When Pb₂Cd₂S₃Te [Cm, no. 8] is calculated with DFT-r2SCAN, the lattice constant a is 13.61 Å, the lattice constant b is 4.110 Å, the lattice constant c is 7.433 Å, the density is 6.974 g/cm³, the mean distance to the nearest neighbour is 2.773 Å and the β of the conventional cell is 98.69 °.

We ran DFT-HSE06 on WTi2C2Si [P3m1] (remark: doubtful: the cell isn't fully relaxed) and found that its density of states within about 0.4 eV of the Fermi level is 0.302 states/eV per atom.